Calculated properties

Formula; Case; Method; Remark; Shortest bond length Hf-O [Å]; Longest bond length Hf-O [Å]; Bond length Hf-N (to the adsorbate) [Å]
hydroxylated monoclinic HfO2 (-111) facet with 2.3 terminal OH and 2.3 μ-OH groups per nm²; "surface Hf atom (bonded to 6 O, and to N of the adsorbate; 1.6 Å below the adsorbate-free surface's top heavy atom) beside the adsorbed product of the step O-H* + SiMe2(NMe2)2 → O-SiMe2(NMe2)* + HNMe2, areal coverage of 0.76 per square nanometer"; r²SCAN+rVV10; the product may have lower forms; 2.07; 2.21; 2.59